Computed values

## clean Cu(111) compared with amorphous SiO<sub>2</sub> with an OH density of 4.1 nm⁻², initial uptake of (cyclopentadienyl)tris(dimethylamido)hafnium after the inhibitor hexanethiol (100 Pa; a full layer wherever it stays), p<sub>precursor</sub> = 10 Pa
transition-state theory on r2SCAN+rVV10 (no better than guessing on published processes) results
remark: this method missed its lab check on sticking probabilities; first steps on ideal surfaces, not a film's selectivity; one patch of a glass that a learned potential made; the limits are for a further step that takes 1 s or no time; the slab has a lower form; this approach missed its lab check on selectivity; uptake on Cu(111) is rough
lower limit of log10 of the uptake-rate ratio Cu(111)/SiO<sub>2</sub> at 150 °C: -55.5
lower limit of log10 of the uptake-rate ratio Cu(111)/SiO<sub>2</sub> at 250 °C: -46.7
upper limit of log10 of the uptake rate on Cu(111) over that on SiO<sub>2</sub> at 150 °C: -47.6
upper limit of log10 of the uptake rate on Cu(111) over that on SiO<sub>2</sub> at 250 °C: -39.7